V₀.₇₅Sn₀.₂₅O₂ in Pmma, substitutionally disordered alloy by r2SCAN+U (remark: The cell didn't keep the structure that is given, since the atoms of one kind of site moved 0.18 Å together, so its values are those of a distorted form) -> mean lengths of the given structures bonds (V–O) 1.95 Å, mean lengths of the given structures bonds (Sn–O) 2.04 Å
ZnBeTe₂ in Pmn2₁, Te vacancy, 2a (0, 0.86, 0.23) by hybrid DFT (HSE06) (remark: further charges may be stable) -> transition level above valence band (+2/0) 0.79 eV, transition level below conduction band (+2/0) 1.84 eV, transition level above valence band (0/-2) 1.71 eV, transition level below conduction band (0/-2) 0.92 eV
CrB-type VB in Cmcm, isolated Bi solute atom by DFT (r2SCAN) (remark: it replaces V; with a chemical potential of -1.21 eV for the replaced atom) -> heat of solution from its element 7.78 eV
Ba3Lu4O9 in R32, Zr on Lu's site by hybrid DFT (HSE06) (remark: The perfect crystal gains by a distortion that a defect or a carrier set off in another calculation, so it is probably unstable at 0 K, and these numbers are for the undistorted form) -> transition level above valence band (+1/0) 4.24 eV, transition level below conduction band (+1/0) 0.46 eV
GaPSeS3 in P1, Fe on Ga's site by hybrid DFT (HSE06) -> transition level above valence band (0/-1) 1.18 eV, transition level below conduction band (0/-1) 1.96 eV
(110) Ag₂GeTe₂Se surface in Cmc2₁, top layer GeTeSe, then Ag, from the bulk band edges by r2SCAN+rVV10 -> ionization potential 5.18 eV
Cd3ZnTe4 in I-42m, interstitial H, in the growth that favours it most by r2SCAN+rVV10 with HSE06 band edges -> formation energy with Fermi level at valence band top (charge +1) 1.11 eV, formation energy with Fermi level at valence band top (charge -1) 3.14 eV
In2Te5 in C2/m, (10-1) surface, ending in half a plane of Te over Te and Te, from the bulk band edges by r2SCAN+rVV10 -> electron affinity 4.24 eV
(001) Tl₃PS₄ surface in Pnma, top layer Tl, then S, 2 S (out of PS₂), P (out of PS₂) and 2 Tl by r2SCAN+rVV10 -> surface energy 0.35 J/m2
Pb₀.₂₅₇Ge₀.₇₄₃Te in Fm3̄m, substitutionally disordered alloy by r2SCAN+rVV10 (remark: The cell didn't keep the structure that is given, since the atoms of one kind of site moved 0.17 Å together, so its values are those of a distorted form) -> volume 29.5 Å³/atom
CaPdBN in P4/nmm, (B_Pd + Pd_B) defect complex, charge: 0 by DFT (r2SCAN) (remark: ends as another defect, in which an exchanged atom lies far from the site that it was given) -> energy to exchange two nearby atoms 5.00 eV
(101̄0) Ba₁₀Al₃Ge₇ surface in P6₃/mcm, top layer 2 Ge, then 2 Ba by DFT (r2SCAN) -> outer atoms move out from slab middle (Ge) -0.29 Å
(010) YMoB₄ surface in Pbam, top layer B, then B and Y, from the bulk band edges by hybrid DFT (HSE06) -> ionization potential 4.59 eV
ordered Ga₀.₇₅Al₀.₂₅Sb in P4̄3m, Sb interstitial by r2SCAN+rVV10 with HSE06 band edges -> zero phonon line (hole capture at charge -1) 0.64 eV, relaxation energy (hole capture at charge -1) 0.10 eV, mean phonon energy (hole capture at charge -1) 20 meV, lower bound on the Huang Rhys factor (hole capture at charge -1) 5.2, classical barrier to nonradiative capture (hole capture at charge -1) 0.68 eV, emission peak if radiative (hole capture at charge -1) 0.53 eV
Cu2MgSiS4 in Pmn21, (120) surface, ending in CuS over Mg, S and S, from the bulk band edges by DFT (r2SCAN) -> electron affinity 2.84 eV
MgO in Fm-3m, (110) surface, ending in MgO over MgO, from the bulk band edges by DFT (r2SCAN) -> ionization potential 5.79 eV [expt.: MgO (Fm-3m): ionisation energy = 6.7 eV (MIES)]
(101̄1) corundum-type Mg₄Nb₂O₉ surface, top layer O (out of 3 O), then Mg (out of Mg₂Nb), O (out of 3 O), 2 O (out of 3 O), MgNb (out of Mg₂Nb), 2 O (out of 3 O) and Mg₂Nb, from the bulk band edges by DFT (r2SCAN) -> electron affinity 2.81 eV
(001) SnP₂O₇ surface in P1̄, top layer O, then PO, from the bulk band edges by DFT (r2SCAN) -> ionization potential 8.66 eV
Cu₂ScInO₄ in P3̄m1, Zr substituting for Sc by hybrid DFT (HSE06) (remark: further charges may be stable) -> transition level above valence band (+1/0) 2.04 eV, transition level below conduction band (+1/0) 0.07 eV
Cu₂HgSnTe₄ in I4̄2m, Al substituting for Sn, growth conditions giving the lowest defect formation energy by r2SCAN+rVV10 with HSE06 band edges -> formation energy with Fermi level at valence band top (charge 0) 0.31 eV, formation energy with Fermi level at valence band top (charge -1) 0.33 eV
TiSiO₄ in F4̄3m, Si-on-Ti antisite, growth conditions giving the lowest defect formation energy by r2SCAN with HSE06 band edges -> formation energy with Fermi level in mid gap -0.01 eV
β-Si₃N₄ in P6₃/m, O substituting for N paired with Ge substituting for Si by PBE0 (remark: the host may rearrange around Ge_Si–O_N(-3); some electrons of Ge_Si–O_N(-3) may be the host's own; the host may rearrange around O_N(-1)) -> binding energy (positive if they attract) (Ge_Si(-2) + O_N(-1) → Ge_Si–O_N(-3)) 0.23 eV
HgFe₂Br₆Cl₂ in P3̄ by r2SCAN+U+rVV10 -> exfoliation energy 10.9 meV/Å², exfoliation energy 38 meV/atom, layer ionisation energy 8.02 eV
CsTeSe3 in P21/c, Te vacancy, in the growth that favours it most by r2SCAN+rVV10 with HSE06 band edges (remark: further charges may be stable; From another starting structure this defect rearranged the whole cell, so a lower form exists, its energies are upper limits, and its levels may be wrong) -> formation energy with Fermi level in mid gap 0.49 eV
Al₂(CN₂)₃ in R3̄c, Be substituting for Al by DD-RSH-CAM (remark: further charges may be stable) -> transition level above valence band (0/-1) 1.65 eV, transition level below conduction band (0/-1) 3.90 eV
Mo2C in Pnnm, (100) surface, ending in C over 2 Mo and, on the other side, ending in 2 Mo over C by DFT (r2SCAN) -> mean surface energy 3.32 J/m², mean tensile surface stress averaged over directions 0.4 N/m
CsOH in P21/m by r2SCAN+rVV10 -> energy above hull 24 meV/atom, cohesive energy 3.43 eV/atom, density 4.35 g/cm³
La3CuO2S3 in Pnma, Mg on La's site, site 4c at 0.29 0.25 0.39 by hybrid DFT (HSE06) (remark: further charges may be stable) -> transition level above valence band (0/-1) 0.02 eV, transition level below conduction band (0/-1) 1.81 eV
(100) PbAl₂O₄ surface in Ama2, top layer a half layer of PbO, then AlO by DFT (r2SCAN) -> outer atoms move out from slab middle (Pb) -0.19 Å, outer atoms move out from slab middle (O) 0.01 Å
Ir2Si in Pnma, (101) surface, ending in Ir over Si by DFT (r2SCAN) -> surface energy 2.51 J/m2
CaTiF5 in C2/c, (11-2) surface, ending in F over F and F, from the bulk band edges by r2SCAN+U -> electron affinity 3.35 eV
MgGaF₅ in C222₁, H interstitial, growth conditions giving the lowest defect formation energy by r2SCAN with HSE06 band edges -> formation energy with Fermi level in mid gap 0.53 eV